Calculated properties

ordered Ta0.5Nb0.5C [P-6m2], neutral Nb vacancy (V_Nb), 32-atom cell, from the pure elements / DFT-PBEsol / E_form 4.94 eV
K2CaC2O6 [C2/m], neutral O vacancy, 33-atom cell, from the pure elements / DFT-r2SCAN / E_form 4.97 eV
TaMoC2 [P-6m2], neutral Ta vacancy, 36-atom cell, from the pure elements / DFT-PBEsol / E_form 4.98 eV
ordered InSb0.75As0.25 [P-43m], neutral In vacancy (V_In), 32-atom cell, from the pure elements / DFT (LDA) (remark: doubtful: it includes the strain energy of another functional's geometry) / E_form 3.16 eV
Sn2GeSeTe2 [P3m1], neutral Sn vacancy (V_Sn) (next to 6 Te), 24-atom cell, from the pure elements / r2SCAN+rVV10 (remark: doubtful: it includes the strain energy of another functional's geometry) / E_form 0.85 eV
dititanium carbide (Ti2C) [Fd-3m], neutral O interstitial defect (O_i), 24-atom cell, C-rich / DFT-PBEsol (remark: doubtful: it includes the strain energy of another functional's geometry) / E_form -6.27 eV
antifluorite dimagnesium stannide, neutral Sn antisite on the Mg site (Sn_Mg), 24-atom cell, Sn-rich / DFT-PBE (remark: doubtful) / E_form 0.59 eV
ruthenia (RuO2) [P42/mnm], neutral O vacancy (V_O), 24-atom cell, Ru-rich / DFT-PBEsol / E_form 2.22 eV
InGa2AlO6 [R3], neutral In-on-Al antisite, 40-atom cell, from the pure elements / PET-OMAD-S+D3(BJ) (machine-learned potential) / E_form 4.15 eV
In3GaN3As [P3m1], neutral Ga vacancy (V_Ga), 32-atom cell, from the pure elements / PET-OMat-S (machine-learned potential) / E_form 3.02 eV
NbMo2TaS8 [P-6m2], neutral H interstitial, 36-atom cell, from the pure elements / DFT (LDA) (remark: doubtful: it includes the strain energy of another functional's geometry) / E_form -0.91 eV
ordered InTe0.25Se0.25S0.5 [P3m1], neutral Cu interstitial defect (Cu_i), under -1.5% of biaxial strain in the (0001) plane (on the ordered crystal's own axes), 32-atom cell, from the pure elements / PET-OMAD-S+D3(BJ) (machine-learned potential) / E_form 0.98 eV
W3Ag [P2/m], neutral W vacancy (V_W) (site 2 of 2), 24-atom cell, Ag-rich / DFT-PBE / E_form 2.56 eV
ordered Ga0.5Al1.5O3 [R3], neutral Li interstitial defect (Li_i), 40-atom cell, from the pure elements / DFT-r2SCAN / E_form 2.76 eV
ZrTa2C3 [Pmmn], neutral Zr vacancy (V_Zr), 24-atom cell, from the pure elements / DFT-PBE / E_form 6.14 eV
hafnium(IV) sulfide (HfS2), neutral Hf vacancy (V_Hf) in a sheet, 36-atom cell, S-rich / PET-OMat-S+D3(BJ) (machine-learned potential) / E_form 2.27 eV